compound; case; method; remark; (0/-1) charge transition level above the VBM of amorphous InGaZn₄O₇ [eV]
interstitial F atom in the vicinity of the a-HfO₂/a-InGaZn₄O₇ interface; 0.4 Å into the amorphous InGaZn4O7 from interface 2, bonded to 2 Hf at charge +1, bonded to 1 Hf at charge -1; HISS; "one site in one model; a metastable level in HSE06; includes a wider rearrangement of the stack; the defect moves or rebonds away from this site; not converged with the cell's size; its depth differs with its charge; the same calculation in HSE06 missed its lab check"; 1.22